{"compound": "amorphous La2Si2O7", "system": "reaction La-O + NH3 → La-NH2 + H-O of one molecule with one La-O bond, at one 2.43 Å bond picked as typical, with the attacked La bonded to 8 O, and the leaving O to 1 Si and 2 La at angles of 108° and 157° to the bond, with the molecule beside it, before it reacts", "method": "r²SCAN+rVV10", "remark": "a learned potential made the glass; other bonds change too", "distance from the attacked La to the leaving O [Å]": 4.14, "distance from the attacked La to the molecule's N [Å]": 3.09, "distance from the molecule's N to the transferred H [Å]": 1.04, "distance from the leaving O to the transferred H [Å]": 1.77}